{"formula": "WPtRh", "sg": "P4/nmm, No. 129", "xc": "DFT (PBEsol)", "N(E) within ~0.2 eV of EF [states/eV per atom]": 1.123, "G_Hill [GPa]": 119.1, "E_Hill [GPa]": 314.5, "single-crystal elastic constant C11 [GPa]": 532.7, "single-crystal elastic constant C12 [GPa]": 127.7, "single-crystal elastic constant C13 [GPa]": 213.5}